Formula & Symmetry & Theory & Remark & Alloy formation enthalpy from the Cm parent compounds Ge$_{3}$Si$_{2}$ and Ge$_{3}$C$_{2}$ [meV atom⁻¹] \\
\hline
Ge6Si3C & Cm & PBE & doubtful: it includes the strain energy of another functional's geometry & 46.75 \\